DFT results

tetragonal Y2HfP3 (I4/mmm) by HISS+SOC -> density of states within about 0.4 eV of the Fermi level 0.204 states/eV per atom
orthorhombic PtPdCo2 (Cmmm) by LDA -> density of states within about 0.4 eV of the Fermi level 1.318 states/eV per atom, spin polarisation near the Fermi level -61.64 %, largest spin moment on one atom 1.799 μB